Simulation summary

r²SCAN+rVV10 predicts that Ba2RhIrGe2 (space group P-4m2) has a states at the Fermi level of 0.44 per eV per atom.
r2SCAN meta-GGA gives Zr3Pd7 (space group C2/m) a resistivity times mean free path along worst axis of 70.1 ×10⁻¹⁶ Ω m².
r2SCAN meta-GGA predicts that KOs2O6 (space group Fd-3m) has a density of 6.67 g/cm³.
r2SCAN meta-GGA predicts that the 193Ir Mössbauer resonance in Ir2SnSi2 (space group I4/mmm) has an isomer shift against Ir metal (Ir) of 0.89 mm/s.